Mn₂Cu₂N [P4/mmm] by DFT (r2SCAN) -> electronic density of states near the Fermi level (within about 0.4 eV) 0.482 states/eV per atom, near-EF spin polarization -61.26 %, maximum site-projected spin moment 3.999 μB, alloy formation enthalpy from the Pm3̄m parent compounds Cu₄N and Mn₄N 48.55 meV per atom
SrPd₆Sb₄ [P6̄m2], Eu-on-Sr substitution, on 1 of 6 sublattice sites by DFT (r2SCAN) -> electronic density of states near the Fermi level (within about 0.4 eV) 0.475 states/eV per atom, near-EF spin polarization 10.86 %, M_tot per cell 6.955 μB, maximum site-projected spin moment 6.484 μB
Ta₂WMo₂Si₃ [C2/c], Pb-on-Ta substitution, on 1 of 8 sublattice sites by hybrid DFT (HSE06) (remark: doubtful: the cell isn't fully relaxed) -> electronic density of states near the Fermi level (within about 0.4 eV) 0.382 states/eV per atom
AgAu₂InSb₂ [P4̄m2], Pb-on-Ag substitution, on 1 of 4 sublattice sites by GAM -> electronic density of states near the Fermi level (within about 0.4 eV) 0.373 states/eV per atom